DFT results

We ran DFT (PBEsol) on WRuNiSi3 (space group #160) and found that its bulk modulus is 197 GPa.

When a neutral nitrogen vacancy (next to 2 Ga and 2 In) in In2GaN3 (space group #20) (24-atom cell, from the pure elements) is calculated with BLYP (remark: doubtful: it includes the strain energy of another functional's geometry), the formation energy is 1.61 eV.

We ran r2SCAN+rVV10 on Si substituting for Sb (site 2 of 3) in Sb3Te2S (space group P-3m1) (1 in 18) and found that its computed gap between filled and empty levels is 0.000 eV.

When Bi substituting for Sn (next to 4 S and 2 Te) in a sheet of Sn2S3Te (1 in 12) is calculated with N12, the work function is 5.72 eV.

When Hf2Zr3Rh3 (100) (space group #71) (6.8 Å film) is calculated with HSEsol, the computed band gap is 0.00 eV.

When germanium replacing carbon in MAX-phase Ta2GaC (1 in 8) is calculated with r2SCAN meta-GGA, the lattice constant a is 3.160 Å, the lattice constant c is 13.58 Å, the mean distance from the doped site to its 6 nearest neighbours is 2.390 Å and the change in volume per atom is 3.650 %.

We ran vdW-DF3-opt2 on RbBaBr3 (100) (space group #59) (12.2 Å film) and found that its computed smallest direct gap is 3.672 eV.

When InAl2NP2 (space group #119) is calculated with DFT (PBEsol), the mean electron effective mass is 0.08 electron masses.

We ran DFT (PBEsol) on fcc Co (111) (18.0 Å film) and found that its density of states within about 0.2 eV of the Fermi level is 1.077 states/eV per atom, its spin polarisation near the Fermi level is -71.62 %, its largest spin moment on one atom is 1.686 μB and its orbital moment of the most magnetic element is 0.070 μB.

When TaSn3S8 (space group #12) is calculated with rVV10, the bulk modulus is 36 GPa.

We ran DFT (PBEsol) on neutral chromium on the manganese site (site 1 of 3) in Mn4CrO8 (space group #12) (26-atom cell, from the pure elements) (remark: not the ground state) and found that its formation energy is -0.50 eV.

We ran MS-B86bl on a neutral Sc-on-Zn antisite in ScCuZnAl (space group F-43m) (32-atom cell, from the pure elements) (remark: doubtful: it includes the strain energy of another functional's geometry) and found that its formation energy is 1.76 eV.

When a neutral tantalum vacancy (site 1 of 2) in Ta3NbCo12 (space group #65) (32-atom cell) is calculated with PBEsol+DMFT, the largest lasting moment of a d shell in the paramagnet is 0.438 μB and the largest instantaneous moment of a d shell is 1.732 μB.

We ran HSE06 hybrid DFT on aluminum replacing cobalt in Sc2CoGa (space group #123) (1 in 8) and found that its substitution energy is 0.06 eV.

We ran HSE06 hybrid DFT on RbLi2BrCl2 (space group #71) and found that its volume is 24.8 Å³ per atom.

When the (100) surface of Ag3Cu (space group P4/nmm) (7.1 Å film) is calculated with r2SCAN meta-GGA, the mean distance to the nearest neighbour is 2.680 Å, the distance between the film's outermost nuclei is 5.768 Å and the shortest distance between two atoms is 2.409 Å.

We ran PET-OMAD-S (machine-learned potential) on carbon replacing sulfur in Zr3N2S (space group #194) (1 in 6) and found that its substitution energy is 2.59 eV.

We ran HSE06 hybrid DFT on Ru3Co2RhAl6 (space group Cmmm) and found that its formation energy is -0.81 eV per atom.

We ran DFT (PBEsol) on a (110)-oriented film of Fe2CuAl3 (about 8 Å thick, with Ag for the outermost Cu) and found that its mean distance to the nearest neighbour is 2.452 Å, its height between the outermost atoms is 7.173 Å and its distance from a replaced site to the nearest atom of the rest of the film is 2.602 Å.

When tantalum replacing molybdenum in beta-MoGe2 (1 in 9) is calculated with PET-MAD-S 1.6 (machine-learned potential), the substitution energy is 0.16 eV.

When Sr4MgZnSb2As2 (space group #8) is calculated with DFT-LDA, the computed band gap is 0.29 eV.

When FrLiMgTe2 (space group I-4m2) is calculated with r2SCAN meta-GGA, the computed band gap is 2.91 eV.

When BaIr2RhGa4 (space group #166) is calculated with HSE12, the density of states within about 0.4 eV of the Fermi level is 0.288 states/eV per atom.

We ran OFR2 on lead replacing arsenic (next to 1 As, 2 Co and 1 Fe) in FeCoAs4 (space group #10) (1 in 16) (remark: doubtful: the average over energy may be far from the value at the Fermi level itself, and can even change the other way) and found that its density of states within about 0.4 eV of the Fermi level is 0.366 states/eV per atom.

We ran HSE06 hybrid DFT on the (100) surface of AgIn4 (space group I4/m) (3.4 Å film) (remark: doubtful: it includes the strain energy of another functional's geometry) and found that its surface energy is 0.52 J/m².

We ran r2SCAN meta-GGA on a nanosheet of HfTiS2Se2 (space group #12) (2 layers) and found that its ionization potential is 5.81 eV.

We ran DFT-LDA on MgHgTe2 (100) (space group #31) (11.5 Å film) (remark: doubtful: it includes the strain energy of another functional's geometry) and found that its surface energy is 0.34 J/m².

We ran BEEF-vdW on zirconium replacing lanthanum (14-fold site) in La2In3Al (space group #69) (1 in 12) and found that its density of states within about 0.4 eV of the Fermi level is 0.588 states/eV per atom.

We ran SOGGA on chlorine replacing oxygen in Nb2O2F3 (space group #15) (1 in 8) (remark: doubtful: it includes the strain energy of another functional's geometry) and found that its substitution energy is 3.67 eV.

We ran r2SCAN meta-GGA on YZr3Cu2 (space group #99) and found that its density of states within about 0.4 eV of the Fermi level is 0.871 states/eV per atom, its shear modulus (Hill average) is 40.30 GPa, its Young's modulus (Hill average) is 105.7 GPa, its elastic constant C11 is 148.9 GPa, its elastic constant C12 is 52.52 GPa and its elastic constant C13 is 75.52 GPa.

We ran r2SCAN meta-GGA on zinc replacing magnesium in Mg3Rh3Ge (space group #166) (1 in 12) and found that its lattice constant a is 8.433 Å, its lattice constant c is 5.392 Å, its mean distance from the doped site to its 12 nearest neighbours is 2.802 Å and its change in volume per atom is -0.700 %.

We ran HSE06+D3(BJ) on a neutral tellurium vacancy in HgTeSe2 (space group #12) (36-atom cell) and found that its computed widest gap near the Fermi level is 0.974 eV and its computed gap between filled and empty levels is 0.000 eV.